Formula & Space group & Case & Theory & Remark & Result \\
\hline
At4 Hf1 & P-1 & Zr-for-Hf substitution, 1 in 6 & HSE06+D3(BJ) & - & calculated largest E_g near the Fermi energy 2.214 eV; calculated energy gap between occupied and unoccupied states 2.214 eV \\
Cr4 Ni1(001) & Fmmm & 9.9 Å film & PBEsol & - & work function 4.96 eV \\
C3 Ge1 Si1 & Cm & neutral antisite Ge on the Si sublattice, 50-atom cell, from the pure elements & PBEsol & doubtful: it relaxed to a cell whose proportions differ from the given one's by over 8% & E_f 1.37 eV \\
Ni3Al & P63/mmc & neutral Al vacancy, 24-atom cell & LDA & - & density of states within about 0.4 eV of the Fermi energy 1.125 states/eV per atom; spin polarization near the Fermi level -35.83 %; net magnetic moment of the simulation cell (spin only) 5.335 μB; largest local spin magnetic moment μ_spin 0.338 μB \\
Ga7P4AsSb2 & Cm & neutral As-on-Sb antisite (site 2 of 2), 28-atom cell, from the pure elements & PBEsol & doubtful: it relaxed to a cell whose proportions differ from the given one's by over 8% & E_f -0.54 eV \\
Au1 Mg1 Y4 Zn2 & R-3m & neutral antisite Y on the Mg sublattice, 32-atom cell, from the pure elements & PBEsol & - & E_f 1.20 eV \\
Al2 In1 P2 Sb1 & I-4m2 & - & GW (G0W0 from r2SCAN) & - & calculated electronic band gap 1.60 eV \\
ordered Sn0.5Ge0.5O2 & Cmmm & B-for-Ge substitution, 1 in 8 & r2SCAN+rVV10 & - & net magnetic moment of the simulation cell (spin only) 1 μB; largest local spin magnetic moment μ_spin 0.362 μB \\
Bi1 P1 Sr2 Zn1 & Cmc2_1 & - & r²SCAN & - & formation energy -0.96 eV per atom \\
Au3 Bi1 In2(010) & Cmcm & 3.8 Å film & GAM & - & density of states within about 0.2 eV of the Fermi energy 0.492 states/eV per atom \\
Cu4 Sn1 Zn8 & C2/m & Hg-for-Zn substitution (14-fold site), 1 in 16 & LDA & - & density of states within about 0.4 eV of the Fermi energy 0.287 states/eV per atom \\
MgHf2In3 & P4/mmm & Hg substituting for In (next to 4 Hf, 4 In and 4 Mg), 8.33% Hg & r²SCAN & - & density of states within about 0.4 eV of the Fermi energy 0.458 states/eV per atom \\
ordered W0.2Mo0.8N & P-6m2 & C-for-N substitution (site 3 of 3), 1 in 20 & PBEsol & - & density of states within about 0.4 eV of the Fermi energy 0.531 states/eV per atom \\
Ge2 Mo1 Si4 W2 & Fmm2 & - & PBEsol & - & density of states within about 0.4 eV of the Fermi energy 0.173 states/eV per atom \\
Ag3 Ga1 Sr3 Zn7 & P1 & close pair & r²SCAN & - & density of states within about 0.4 eV of the Fermi energy 0.410 states/eV per atom \\
L12 TaRh3 & - & Mo-for-Rh substitution, 1 in 24 & optB88-vdW & doubtful: it includes the strain energy of another functional's geometry & ΔE_sub 1.08 eV \\
Fe2 Rb4 S5 & P-1 & neutral Rb vacancy defect (next to 6 S), 44-atom cell & WC & not the ground state & density of states within about 0.4 eV of the Fermi energy 0.460 states/eV per atom; spin polarization near the Fermi level 23.83 %; net magnetic moment of the simulation cell (spin only) 23.23 μB; largest local spin magnetic moment μ_spin 2.988 μB \\
lithium strontium orthosilicate & I-42m & neutral Si vacancy defect, 32-atom cell & DD-RSH-CAM & - & calculated energy gap between occupied and unoccupied states 5.246 eV; net magnetic moment of the simulation cell (spin only) 4 μB; largest local spin magnetic moment μ_spin 0.779 μB \\
Ag2CrGaO4 & C2/m & neutral O vacancy (next to 1 Ag and 3 Ga), 32-atom cell, from the pure elements & GAM & doubtful: it includes the strain energy of another functional's geometry & E_f 3.14 eV \\
ZrTiSi4 & Pmma & (100) surface, 7.2 Å film & r²SCAN & - & mean NN distance 2.480 Å; separation of the film's two opposite outermost atomic planes 5.780 Å; shortest interatomic distance d_min 2.352 Å \\
potassium hexafluoroarsenate(11-20) & R-3m & 7.5 Å film & PBEsol & - & CBM depth below vacuum 4.02 eV \\
B2 rhodium aluminide & Pm-3m & Ru-for-Al substitution, 6.25% Ru & mBEEF & doubtful & net magnetic moment of the simulation cell (spin only) 2.085 μB; largest local spin magnetic moment μ_spin 0.952 μB \\
In7FeSe8 & Cm & far pair & r2SCAN+D3(BJ) & - & minimum distance between the two iron atoms 5.330 Å \\
Ge5Si & R32 & Sn substituting for Si, 1 in 8 & r²SCAN & - & unit-cell parameter a 6.893 Å; cell length c 19.74 Å; average distance from the dopant site to its 4 nearest neighbors 2.582 Å; ΔV/V (per-atom volumes) 1.306 % \\